Simulation summary

r2SCAN run on AlN (P63mc), wurtzite structure, in tension along [10-11], other stresses relaxed finished: length of the most stretched Al–N bond at 0% tensile strain = 1.887 Å, length of the most stretched Al–N bond at 1% tensile strain = 1.895 Å, length of the most stretched Al–N bond at 2.5% tensile strain = 1.907 Å, length of the most stretched Al–N bond at 5% tensile strain = 1.931 Å, length of the most stretched Al–N bond at 7.5% tensile strain = 1.959 Å, length of the most stretched Al–N bond at 10% tensile strain = 1.992 Å